The reaction Sc* + 3 F* + NH3(g) → Sc vacancy + ScF2(NH2)(g) + HF(g) at a top Sc atom (originally bonded to 5 F) on (100) ScF3 at the fivefold site (1.62 nm² cell) was studied in ωB97M-V//r2SCAN+rVV10 (remark: r2SCAN+rVV10 missed its lab check on which materials etch; includes a rearrangement of the surface; the vacancy's form may be peculiar to r2SCAN+rVV10), where its total reaction energy per atom removed equals 6.70 eV.
The reaction Al* + 3 F* + DME(g) → Al vacancy + AlF3(DME)(g) (DME = 1,2-dimethoxyethane) at a top Al atom (originally bonded to 6 F) on α-AlF3(01-12) at its sixfold site (1.92 nm² cell) was studied in HSE06-D3(BJ)//r2SCAN+rVV10 (remark: not checked against measurements), where its total reaction energy per atom removed equals 3.73 eV.
Within HSE06-D3(BJ)//r2SCAN+rVV10, the reaction Zr* + 4 F* + 4 Si(CH3)3(OCH3)(g) → Zr vacancy + Zr(OCH3)4(g) + 4 SiF(CH3)3(g) at a top Zr atom (originally bonded to 6 F) on ZrF4 in the amorphous phase (1.39 nm² cell) (remark: r2SCAN+rVV10 missed its lab check on which materials etch; one site of one small amorphous model) is found to have a total reaction energy per atom removed of 2.44 eV.
The reaction Zr* + 4 F* + 2 HNMe2(g) → Zr vacancy + ZrF2(NMe2)2(g) + 2 HF(g) at a top Zr atom (originally bonded to 6 F; already out on the surface, 6.4 Å from its lattice site) on fluorinated m-ZrO2(-111), F areal density 18.0 × 10¹⁴ cm⁻² (in a rebuilt form of the surface, 1.33 nm² cell) was studied in ωB97M-V//r2SCAN+rVV10 (remark: r2SCAN+rVV10 missed its lab check on which materials etch; the surface has many rebuilt forms, and lower ones may exist; the surface is metastable, as it has a lower form), where its total reaction energy per atom removed equals 4.88 eV.
The etch reaction LaCl3(s) + 3 C2H6(g) → La(C2H5)3(g) + 3 HCl(g) of bulk LaCl3 [P63/m] was studied in HSE06-D3(BJ)//r2SCAN+rVV10 (remark: only r2SCAN+rVV10 has a lab check's verdict), where its total reaction energy per atom removed equals 11.74 eV.